DFT results

Formula; Space group; Case; Theory; Remark; Interstitial S–vacancy binding energy without zero-point correction (positive = attractive) [eV]; Vacancy trap binding energy for the sulfur interstitial (attraction positive, r2SCAN ZPVE included) [eV]
purple gold (AuAl₂); Fm3̄m, no. 225; V_Al–S complex, S coordinated by 4 Au and 6 Al; r²SCAN+rVV10 on rescaled r²SCAN geometries; "not checked against measurements; the lowest interstitial has a host atom off its site, which may take a high barrier to reach; in the undisturbed crystal it would dissolve less, bind to vacancies more strongly and perhaps move faster"; 2.06; 2.07
dimolybdenum carbide (Mo₂C); Pbcn, no. 60; V_Mo–S complex, S environment: 4 Mo + 2 C, off-lattice host C; r²SCAN+rVV10 on rescaled r²SCAN geometries; "not checked against measurements; the lowest interstitial has a host atom off its site, which may take a high barrier to reach; in the undisturbed crystal it would dissolve less, bind to vacancies more strongly and perhaps move faster"; 2.97; 2.99